Computed values

## an SnS-type monolayer of PbGeSe2 (Ge and Se above, Pb and Se below), relaxed from a polar start
r2SCAN results
remark: not checked against measurements
E_VBM − E_vac (top side): -5.272 eV
CBM energy referenced to the top-surface vacuum level: -3.962 eV

## monolayer HfSSe on monolayer SnS2, Se-Hf-S from the bottom, in AbC AbC stacking, atomic planes listed from the bottom, A/B/C for anions, layers strained to share one in-plane unit cell
rev-vdW-DF2 results
remark: not checked against measurements
E_VBM − E_vac (top side): -5.926 eV
CBM energy referenced to the top-surface vacuum level: -5.405 eV

## bilayer of BiTeBr (Br-Bi-Te from the bottom) on BiTeBr (Te-Bi-Br from the bottom) in AbC AcB stacking, bottom-up stacking notation, uppercase anions
HSE06 on r2SCAN+rVV10 geometries results
remark: not checked against measurements
E_VBM − E_vac (top-side vacuum, k at 0.20 of Γ→K): -6.127 eV
layer 1 character of the valence-band maximum (bottom layer = 1): 42 %
layer 2 character of the valence-band maximum (bottom layer = 1): 58 %
CBM energy at the Γ point referenced to the top-surface vacuum level: -3.988 eV
layer-projected weight of the conduction band minimum (CBM) on layer 1 from the bottom: 55 %
layer-projected weight of the conduction band minimum (CBM) on layer 2 from the bottom: 45 %

## parallel bilayer of CdI2-type CaCl2 in AbC BcA stacking, bottom-up stacking notation, uppercase anions
rev-vdW-DF2 results
remark: not checked against measurements
E_VBM − E_vac (top side): -8.168 eV
CBM energy referenced to the top-surface vacuum level: -2.738 eV

## bilayer H-WTe2 at 0° twist with the stacking sequence AbA BcB, bottom-up stacking notation, uppercase anions
optB86b-vdW results
remark: not checked against measurements
E_VBM − E_vac (top side): -4.858 eV
CBM energy referenced to the top-surface vacuum level: -3.774 eV

## bilayer of GaSe-type GaInS2 (S-Ga-In-S from the bottom) on HfSe2 in AbC BccB stacking, atomic planes listed from the bottom, A/B/C for anions, layers strained to share one in-plane unit cell
LDA results
remark: not checked against measurements
E_VBM − E_vac (top side): -5.933 eV
CBM energy referenced to the top-surface vacuum level: -5.678 eV

## a 5-layer stack of InSe in AbbA BccB AbbA BccB CaaC stacking, sites lettered from the bottom, anions in capitals
optB86b-vdW results
remark: not checked against measurements
E_VBM − E_vac (top side): -5.567 eV
CBM energy referenced to the top-surface vacuum level: -4.970 eV

## SnSSe (S-Sn-Se from the bottom) on ZrS2 bilayer with the ZrS2 layer on AbC and the SnSSe layer on BcA sites, atomic planes listed from the bottom, A/B/C for anions, layers strained to share one in-plane unit cell
HSE06 on r2SCAN+rVV10 geometries results
remark: not checked against measurements
zone-center VBM energy with the top-side vacuum level set to zero: -6.489 eV
layer 1 character of the valence-band maximum (bottom layer = 1): 0.00 %
layer 2 character of the valence-band maximum (bottom layer = 1): 100 %
CB edge position (M point) vs. top vacuum level: -4.925 eV
layer-projected weight of the conduction band minimum (CBM) on layer 1 from the bottom: 38 %
layer-projected weight of the conduction band minimum (CBM) on layer 2 from the bottom: 62 %

## bilayer of α-In2Se3-type Al2Se3 (fourfold side up) on α-In2Se3-type Al2Se3 (fourfold side down) in AbBcA CaBbC stacking, bottom-up stacking notation, uppercase anions
optB86b-vdW results
remark: not checked against measurements
E_VBM − E_vac (top side): -4.803 eV
CBM energy referenced to the top-surface vacuum level: -3.246 eV

## untwisted (0°) bilayer of MgCl2 atop ZrS2 with the stacking sequence AbC AbC, atomic planes listed from the bottom, A/B/C for anions, layers strained to share one in-plane unit cell
rev-vdW-DF2 with spin-orbit coupling results
remark: not checked against measurements
zone-center VBM energy with the top-side vacuum level set to zero: -6.436 eV
layer 1 character of the valence-band maximum (bottom layer = 1): 100 %
layer 2 character of the valence-band maximum (bottom layer = 1): 0.00 %
CB edge position (M point) vs. top vacuum level: -5.397 eV
layer-projected weight of the conduction band minimum (CBM) on layer 1 from the bottom: 100 %
layer-projected weight of the conduction band minimum (CBM) on layer 2 from the bottom: 0.00 %

## bilayer of GaSe-type Ga2SSe (Se-Ga-Ga-S from the bottom) on ZrS2 in AbC BaaB stacking, atomic planes listed from the bottom, A/B/C for anions, layers strained to share one in-plane unit cell
LDA results
remark: not checked against measurements
E_VBM − E_vac (top side): -6.200 eV
CBM energy referenced to the top-surface vacuum level: -5.763 eV

## bilayer of MoSiGeN4 (N-Ge-N-Mo-N-Si-N from the bottom) on WSi2N4 in AbBcBbA CbBaBbC stacking, atomic planes listed from the bottom, A/B/C for anions, layers strained to share one in-plane unit cell
LDA results
remark: not checked against measurements
E_VBM − E_vac (top side): -4.724 eV
CBM energy referenced to the top-surface vacuum level: -3.935 eV